DFT results

At the hybrid DFT (HSE06) level, tetragonal GaAlAu₄Y₆ (I4/mmm) shows a theoretical band gap of 0.00 eV.
At the DFT (r2SCAN) level, a neutral H interstitial in cubic YCa₆Se₈ (Fm3̄m) (30 atoms per supercell) shows a density of states within about 0.4 eV of the Fermi level of 0.294 states/eV per atom.
According to DFT-LDA, substitutional Ag on the Cu site in stannite-type copper cobalt germanium sulfide (1 of 8 replaced) (remark: not the ground state) has a net spin moment of the cell of 11.96 μB and a largest spin moment on one atom of 2.146 μB.
At the r2SCAN+SOC level, a (001) slab of tetragonal Ag₂Pd (I4/mmm) (thickness t = 17.8 Å) shows a theoretical band gap of 0.00 eV.
According to r2SCAN+SOC, tetragonal Mo₈V (I4/mmm) has a density of states within about 0.4 eV of the Fermi level of 0.572 states/eV per atom.
According to DFT-LDA, a (110) slab of cubic GaCuPdHf (F4̄3m) (thickness t = 6.6 Å) (remark: doubtful: it includes the strain energy of another functional's geometry) has a surface energy of 2.11 J/m².
According to DFT (PBEsol), a (110) slab of tetragonal Al₄NiPtIr₂ (P4mm) (thickness t = 10.4 Å) has a surface energy of 1.89 J/m².
According to MS1, a (110) slab of orthorhombic cesium peroxide (Cmce) (thickness t = 10.6 Å) (remark: doubtful: it includes the strain energy of another functional's geometry) has a surface energy of 0.19 J/m².
At the hybrid DFT (HSE06) level, Cu substituting for Zn (6-fold site) in Zn2TiO4 (P4322) (1 in 8) shows a theoretical widest gap near the Fermi level of 3.665 eV, a theoretical gap between filled and empty levels of 3.665 eV, a net spin moment of the cell of 1 μB and a largest spin moment on one atom of 0.758 μB. Experimentally, undoped Zn2TiO4 (cubic inverse spinel, Fd-3m) has an optical gap of 3.56 eV (direct Tauc plot, phase assigned within multiphase powder, diffuse reflectance Tauc plot).
At the hybrid DFT (HSE06) level, orthorhombic Ni₇Fe₃Mn₂ (F222) shows a density of states within about 0.4 eV of the Fermi level of 0.237 states/eV per atom, a spin polarisation near the Fermi level of -8.57 % and a largest spin moment on one atom of 3.890 μB.
According to DFT (PBEsol), a (010) slab of orthorhombic Al₅Co₆Ta (Cmmm) (thickness t = 18.3 Å) has a net magnetic moment of 0.00 μB per atom.
At the MACE-MPA-0 (machine-learned potential) level, neutral antisite In on the Al sublattice in monoclinic Al₂Ga₃InP₆ (C2) (36-atom cell, chemical potentials of the pure elements) shows a formation energy of 0.95 eV.
According to DFT (PBEsol), a (112̄0) slab of trigonal GaBAs₂ (P3m1) (thickness t = 14.6 Å) has a surface energy of 0.38 J/m².
According to DFT (PBEsol), a (112̄0) slab of hexagonal W₂VCN₂ (P6̄m2) (thickness t = 8.5 Å) has a surface energy of 3.40 J/m².
According to AM05, substitutional Nb on the Hf site in tetragonal IrHfCa (P4/nmm) (1 of 8 replaced) has a density of states within about 0.4 eV of the Fermi level of 0.884 states/eV per atom.
According to DFT (PBEsol), a neutral Al interstitial in rhombohedral Al₂Zn₃O₆ (R3m) (44 atoms per supercell) (remark: doubtful) has a net spin moment of the cell of 0.125 μB and a largest spin moment on one atom of 0.012 μB.